Simulation summary

Mn3Nb5 (space group P4/mmm, No. 123) was studied in PET-OMat-S (machine-learned potential), where its elastic modulus C44 equals 61.37 GPa, its VRH Poisson's ratio equals 0.339, its speed of sound (longitudinal, polycrystalline) equals 5.768 km s⁻¹, its transverse elastic wave velocity in the polycrystal equals 2.846 km s⁻¹ and its elastic Debye temperature θ_D equals 381.3 K.